Calculated properties

Calculations on ordered Ga0.6In0.4 (R-3m) with HSE06 yield a formation enthalpy of 0.09 eV per atom.
Calculations on ordered KGaS1.5Se0.5 (R3m) with LDA (remark: doubtful: it includes the strain energy of another functional's geometry) yield a formation enthalpy of -0.65 eV per atom.